Simulation summary

According to r2SCAN+rVV10, initially bare WO₃(001) (monoclinic phase), 0.9 O/nm² exchanged, 2 Br in for every O out (1.08 nm² cell) (remark: from a provisional projection) has a bond-averaged Br-W ICOHP for added Br atoms with W coordination number 1 of -4.31 eV and a mean ICOBI per Br–W bond, added Br with 1 W neighbors of 0.84.